Calculations on Nb$_2$C (Pnma, #62) (r2SCAN-optimized geometry with lattice parameters b < c < a) with PBEsol yield a ballistic conductance per area (across the (001) plane) of 0.221 ×10¹⁵ S/m², a ballistic conductance per area (across the (100) plane) of 0.172 ×10¹⁵ S/m², a ballistic conductance per area (across the (010) plane) of 0.189 ×10¹⁵ S/m², a ballistic conductance per area (across the (110) plane) of 0.188 ×10¹⁵ S/m², a ballistic conductance per area (across the (101) plane) of 0.215 ×10¹⁵ S/m² and a ballistic conductance per area (across the (011) plane) of 0.200 ×10¹⁵ S/m². With PBEsol, we obtain for tetragonal (P42/nmc) Hf0.5Zr0.5O2 with Y on 12.5% of the cation sites and compensating vacancies on 3.12% of the O sites (clamped to the polar phase's (001) plane at -2% biaxial strain, in its own lowest orientation, one quasi-random Hf14Zr14Y4O62 cell) (remark: not checked against measurements; the tetragonal cell is distorted, and is tetragonal only on average) a mean optical permittivity of 5.22. Calculations on the elementary step Ti(CH$_3$)Cl$_2$* + * → Ti(CH$_3$)Cl* + Cl* on C54-TiSi$_2$(111) with Si termination with optB88-vdW//rev-vdW-DF2 (remark: this method puts whole depositions too far uphill; a pose that displaces a surface atom is lower) yield a reaction energy (each species adsorbed separately) of 0.04 eV. With r2SCAN, we obtain for an O atom (bonded to 1 Ga and 2 Zn; 3.28 Å from the defect) at interstitial H (charge -1; as H on metal; nearest metals Zn at 1.7 Å, Zn at 1.7 Å, Ga at 2.8 Å, Ga at 3.0 Å and Ga at 3.4 Å) in amorphous InGaZnO_x (In/Ga/Zn molar ratio 1/3/2) (remark: such values missed their lab check; a learned potential made the glass; usually not the lowest form at this charge) a quadrupole coupling C_Q of ¹⁷O of 5.35 MHz and a field-gradient asymmetry η of 0.79. With LAK on r2SCAN geometries, we obtain for an In atom (neighbours O at 2.16, 2.29, 2.32, 2.39 and 2.52 Å; nearest metal Ga at 3.06 Å; 2.62 Å from the defect) with the most spin in its sphere at an O vacancy (charge +1; the missing O was bonded to 1 In, 1 Ga and 1 Zn; nearest metals Ga at 1.9 Å, Zn at 2.0 Å, In at 2.6 Å, In at 3.1 Å and Ga at 3.4 Å) in amorphous In-Ga-Zn oxide (In:Ga:Zn = 1:2:1) (remark: not checked against measurements; a learned potential made the glass; the isotropic part lacks core polarization; this form is never the stable one in HSE06) an isotropic ¹¹⁵In hyperfine coupling of 7212 MHz, a principal ¹¹⁵In hyperfine value (smallest in size) of 7141 MHz, a principal ¹¹⁵In hyperfine value (middle in size) of 7141 MHz and a principal ¹¹⁵In hyperfine value (largest in size) of 7355 MHz. Calculations on Lu,Ta-codoped polar orthorhombic HfO$_2$ (Pca2₁) with 3.12% Lu and 3.12% Ta on the cation sites (0 GPa, Hf$_{30}$LuTaO$_{64}$ quasirandom supercell, single configuration, single domain, 1-axis on the long axis, 3-axis on the polarization vector as defined from cubic fluorite) with HSE06 (remark: not checked against measurements) yield a piezoelectric constant e33 of -1.30 C/m², a piezoelectric constant e31 of -1.96 C/m², a piezoelectric constant e32 of -1.42 C/m², a piezoelectric constant e15 of -0.32 C/m² and a piezoelectric constant e24 of 0.55 C/m². Calculations on the gas-phase addition Ta((CH3)3CN)(N(CH3)2)3 + H2 → TaH((CH3)3CNH)(N(CH3)2)3 with ωB97X-D3(BJ) yield a Hirshfeld charge on the Ta in the product of 0.65 e. With CCSD(T)//ωB97X-D3(BJ), we obtain for the gas-phase dissociative electron attachment e⁻ + Me2NNH2 → (CH3)2NNH⁻ + H (parent molecule: 1,1-dimethylhydrazine) (remark: not checked against measurements) a thermochemical threshold energy at 0 K of 3.35 eV.